We ran MACE-MPA-0 (machine-learned potential) on CoNiCu<sub>2</sub> (P2/m, monoclinic) and found that its shear modulus (Hill average) is 77.21 GPa, its Young's modulus (Hill average) is 201.2 GPa and its Poisson's ratio (Hill average) is 0.303.